Computed values

Cs3LuBr6 (Fm-3m) / PBEsol / mean electron effective mass 0.37 m_e
Cd3ZnSe4 (#156), ε_[11-20] = +4.5%, uniaxial / PBEsol / mean electron effective mass 0.06 m_e
Sn2HfTiO6 (#38), at the lattice parameters of Pb2HfTiO6 / PBEsol+U / mean electron effective mass 0.36 m_e
Na3Cl2I (P-3m1) / MS2 / mean electron effective mass 0.40 m_e
matlockite-type BaFI (#129), ε_[100] = +1.6%, uniaxial / PBE+D3 / mean electron effective mass 0.46 m_e
Sc2Ge2Se5 (P-3m1) / rev-vdW-DF2 / mean electron effective mass 0.24 m_e
ScBi2AlO6 (#146) / PBEsol / mean electron effective mass 0.55 m_e
In2SeS, isolated sheet / PBE+D3 / mean electron effective mass 0.21 m_e
cubic BTO (#221), +1.5% equibiaxial strain in (001) / r2SCAN / mean electron effective mass 0.63 m_e; vs experimental value: BaTiO3 (P4mm): electron mass = 6.5 m_e (n-type)
Li6MgO4 (#186) / PBE / mean electron effective mass 0.60 m_e
ScGaAl2N4 (#99) / PBEsol (remark: doubtful) / mean electron effective mass 0.23 m_e
AuInCl4 (#12), external pressure of 1 GPa / PBE+D3(BJ) / mean electron effective mass 0.41 m_e
wolframite-type magnesium tungstate, -3% equibiaxial strain in (010) / r2SCAN / mean electron effective mass 1.76 m_e
KScSTe (#160) / LDA / mean electron effective mass 0.57 m_e
InScO3 (#156), -1.2% equibiaxial strain in (11-20) / GLLB-SC / mean electron effective mass 0.41 m_e
CuAlSSe (Cc) / PBEsol / mean electron effective mass 0.16 m_e